First-principles data

TaNbN2 (space group P-6m2), (11-20) surface, 7.3 Å film
functional: PBEsol
work function: 4.30 eV

orthorhombic BaBr2 (space group Pnma), (001) surface, 4.9 Å film
functional: PBEsol+D3(BJ)
E_vac − E_CBM: 1.94 eV

GaTiO3 (space group R3c)
functional: SevenNet-0 (machine-learned potential)
E_f: -2.33 eV atom⁻¹

Al2Ti4CN (space group P-3m1), (11-20)-oriented surface, 7.6 Å film
functional: PBE
computed energy band gap: 0.00 eV

Ti2CN (space group P-3m1), (10-10)-oriented surface, 5.2 Å film
functional: PBE
average nearest-neighbour interatomic distance: 2.054 Å
film thickness (nucleus to nucleus): 3.723 Å
smallest interatomic separation: 2.027 Å

wurtzite AlN (space group P63mc), (11-20) surface, 9.3 Å film
functional: LDA
valence band maximum below the vacuum level: 6.04 eV
measured: AlN (P63mc): ionisation energy 9.5 eV (air-exposed epitaxial film, unchanged after sputter and anneal, synchrotron ARUPS)

TiYSi (space group P4/nmm), neutral vacant Ti site, 24-atom cell, from the pure elements
functional: PBE
E_f: 2.55 eV

NiPtSi2, slab model of the (110) surface, about 9 Å thick
functional: PBE
density of electronic states g(E) within roughly 0.2 eV on either side of the Fermi level: 0.213 states/eV per atom

GaInSc2O6 (space group R3), neutral vacant Sc site (site 2 of 2), 40-atom cell
functional: PBEsol
mean radial shift ⟨Δr⟩ of the defect's first neighbours (negative if inward): 0.228 Å
displacement d_max of the most displaced host atom: 0.365 Å

Ga6P5N (space group P31m)
functional: PBEsol
remark: doubtful
average high-frequency dielectric constant: 10.29
n_∞ (orientational average): 3.208

Sb6Se2Te7 (space group C2/m), ultrathin sheet, 2 layers
functional: rev-vdW-DF2
computed E_g (direct): 0.407 eV

PdMn (space group Pm-3m), neutral vacant Mn site, 32-atom cell
functional: LDA
remark: doubtful
density of electronic states g(E) within roughly 0.4 eV on either side of the Fermi level: 0.559 states/eV per atom
spin polarization near E_F: -0.58 %

ZnMgSi2O6 (space group R3)
functional: PBE
ρ: 4.366 g/cm³
average nearest-neighbour interatomic distance: 1.832 Å
lattice parameter a: 4.794 Å
Zn–neighbour distance averaged over the 3 closest atoms: 1.986 Å
Mg–neighbour distance averaged over the 3 closest atoms: 2.022 Å

BiIn (space group P4/nmm)
functional: PET-OMAD-S (machine-learned potential)
E_f: -0.02 eV atom⁻¹

Ru2VTa (space group P4/mmm), (110)-oriented surface, 8.3 Å film
functional: PBE
density of electronic states g(E) within roughly 0.2 eV on either side of the Fermi level: 1.096 states/eV per atom

Sn4As3 (space group R-3m), (10-11)-oriented surface, 10.7 Å film
functional: LDA
remark: doubtful
density of electronic states g(E) within roughly 0.2 eV on either side of the Fermi level: 0.357 states/eV per atom

PtCu3Sn4 (space group P2/m), Zn substituting for Cu (site 3 of 3), 16.7% Zn
functional: PBE
lattice parameter a: 5.210 Å
unit-cell parameter b: 4.271 Å
length of lattice vector c: 7.249 Å
mean dopant–neighbour distance over the 8 closest atoms: 2.764 Å
relative change in volume per atom: 1.871 %

Ge3Sn (space group P-4m2), Ge-site Al (next to 4 Ge), 16.7% Al
functional: LDA (VWN)
density of electronic states g(E) within roughly 0.4 eV on either side of the Fermi level: 0.345 states/eV per atom

Hf6O (space group P-31c), P substituting for O, 1 in 6
functional: SevenNet-0 (machine-learned potential)
substitutional energy: 4.24 eV

Ni (space group I4/mmm), neutral Ni self-interstitial, under +1.5% of biaxial strain in the (001) plane, 27-atom cell, from the pure elements
functional: PBE
E_f: 5.06 eV

Cu3Si, slab model of the (100) surface, about 7 Å thick, with Ag for the outermost Cu
functional: PBEsol
density of electronic states g(E) within roughly 0.2 eV on either side of the Fermi level: 0.360 states/eV per atom

Sc5Y2N7 (space group R-3m)
functional: PBEsol
lattice parameter a: 3.243 Å
length of lattice vector c: 55.59 Å

hexagonal close-packed Zr, (10-10)-oriented surface, 8.3 Å film
functional: PBEsol
surface energy γ: 1.85 J/m^2
measured: Zr (α (hcp), P63/mmc): mean surface energy 1.9 J/m²

Hf2SSe3 (space group P3m1), S-site Br, 1 in 4
functional: PBEsol
remark: doubtful: it includes the strain energy of another functional's geometry
substitutional energy: 0.31 eV

LaCa4Sr3 (space group Im-3m)
functional: PET-OMAD-S (machine-learned potential)
G_Hill: 13.00 GPa
VRH Young's modulus: 30.81 GPa
ω_max(Γ) of the simulation cell: 146.7 cm⁻¹
mixing energy relative to SrCa and CaLa in the Pm-3m structure: 39.73 meV atom⁻¹

Cs2SiF6 (space group Fm-3m), (110)-oriented surface, 9.4 Å film
functional: r2SCAN+rVV10
E_vac − E_CBM: 0.86 eV

AlGaP2 (space group P-4m2), neutral antisite Al on the Ga sublattice, 32-atom cell, from the pure elements
functional: MACE-MPA-0 (machine-learned potential)
E_f: -0.40 eV

SnGe4C (space group P3m1), neutral vacant Ge site (next to 4 Ge), 24-atom cell, from the pure elements
functional: PET-OMat-S (machine-learned potential)
E_f: -0.10 eV

Ga4Ta2ScYAs4 (space group C222)
functional: PBEsol
mean atomic volume: 17.2 A^3/atom

rock-salt YN, (001)-oriented surface, 7.3 Å film
functional: HSE06@PBE
E_vac − E_CBM: 2.40 eV

Ga3AlN3As (space group P3m1), neutral Ga-on-As antisite, 32-atom cell, from the pure elements
functional: PBE+D3(BJ)
remark: doubtful: it includes the strain energy of another functional's geometry
E_f: -0.33 eV

MoPI (space group P63mc), ultrathin sheet, 4 layers
functional: PBE+D3(BJ)
density of electronic states g(E) within roughly 0.2 eV on either side of the Fermi level: 0.357 states/eV per atom